Simulation summary

We ran DFT-PBEsol on Ti3Te4 (C2/m) and found that its DOS within ~0.2 eV of EF is 0.829 states/eV per atom. When MnMg3O4 (I4/mmm) is calculated with DFT-PBEsol (remark: not the ground state), the incompressibility is 150 GPa. When K2N2F (C2/m) is calculated with DFT-r2SCAN, the minimum distance between any two atoms is 1.166 Å. We ran OFR2 on a thin (10-11)-oriented layer of PtRh (film thickness ~9 Å, {533}-oriented with respect to the parent cubic axes, Ag in place of the outermost Pt) and found that its DOS within ~0.2 eV of EF is 1.585 states/eV per atom. When a substitutional La impurity at the Ca site in Pd4CaP2 (P42/mnm) (substitution level 1/4) is calculated with DFT-r2SCAN, the cell length a is 7.832 Å, the c-axis lattice parameter is 3.707 Å, the average bond length at the dopant site (20 nearest neighbors) is 3.313 Å and the relative variation of the volume per atom is 1.136 %. When the neutral Ag vacancy in AgCs5O2Te (P4/mmm) (supercell of 36 atoms) is calculated with r2SCAN+D4, the theoretical largest Eg near the Fermi energy is 1.283 eV and the theoretical E_gap (HOMO-LUMO) is 0.000 eV. When BaSrPbV2O8 (R3m) is calculated with DFT-HSE06, the ΔHf is -2.6 eV atom⁻¹. When Sr2GeO4 (P21/c) is calculated with MACE-MPA-0 (machine-learned potential), the ΔHf is -2.7 eV atom⁻¹. When PdCo6 (R-3m) is calculated with PET-OMat-S (machine-learned potential), the ΔHf is 0.1 eV atom⁻¹. When the (010) surface of Lu2S2Te (Immm) (13.1 Å film) is calculated with r2SCAN+D3(BJ)-ATM+SOC, the CBM depth below vacuum is 3.4 eV. We ran DFT-HSE06 on RbFr4Br5(100) (Immm) (film 10.2 angstroms in thickness) and found that its VBM depth below vacuum is 6.0 eV. When the neutral F vacancy (next to 2 Li and 2 Mn) in MnLi2F5 (C2/c) (supercell of 32 atoms) is calculated with DFT-r2SCAN, the mean radial shift ⟨Δr⟩ of the defect's first neighbours (negative if inward) is 0.183 Å and the maximum atomic displacement in the host lattice is 0.258 Å. We ran MACE-MPA-0 (machine-learned potential) on the neutral Ar interstitial in BiIrSc (F-43m) (supercell size: 24 atoms, reference: pure elements) and found that its E_form is 0.2 eV. We ran PET-OMat-S (machine-learned potential) on Ca2N2I (C2/c) and found that its ΔHf is -1.0 eV atom⁻¹. When a substitutional Hf impurity at the Bi site (site 1 of 3) in InBi3Se6 (Cm) (substitution level 1/9) is calculated with HSE06+D3(BJ) (remark: doubtful: it includes the strain energy of another functional's geometry), the substitution energy is -2.2 eV. When a neutral Co-on-Pd antisite (next to 4 Fe, 6 Ni and 2 Pd) in Ni6Pd2CoFe3 (Pm) (supercell size: 24 atoms, reference: pure elements) is calculated with DFT-HSE06 (remark: doubtful: it includes the strain energy of another functional's geometry), the E_form is -0.3 eV. When Cu3La2Ca(110) (P4/mmm) (film 10.0 angstroms in thickness) is calculated with DFT-PBEsol, the theoretical electronic band gap is 0.0 eV. We ran vdW-DF-cx on a neutral Mg-on-Pd antisite (next to 8 Pd and 4 Sc) in MgScPd6 (P4/mmm) (32-atom cell, from the pure elements) (remark: doubtful: it includes the strain energy of another functional's geometry) and found that its E_form is -0.5 eV. When AuGeP2 (I-42d) is calculated with PET-OMat-S (machine-learned potential), the incompressibility is 78 GPa. When the neutral Ge vacancy in Zn2MgSrGe2 (P-3m1) (supercell of 24 atoms) is calculated with DFT-PBEsol, the DOS within ~0.4 eV of EF is 0.240 states/eV per atom. When Mo substituting for Hf in HfPdSn (P63mc) (1 in 12) is calculated with DFT-PBEsol, the DOS within ~0.4 eV of EF is 0.351 states/eV per atom. When Sn2AsTe (R-3m) is calculated with DFT-PBEsol, the lowest q = 0 optical phonon frequency ν_opt (minus sign if imaginary) is 60.64 cm^-1. We ran WC on the (001) surface of RuN2 (Pnnm) (5.3 Å film) and found that its surface energy σ is 1.9 J/m^2. We ran SG4 on Ta substituting for Nb in Zr3NbN4 (R-3m) (1 in 4) and found that its DOS within ~0.4 eV of EF is 0.359 states/eV per atom.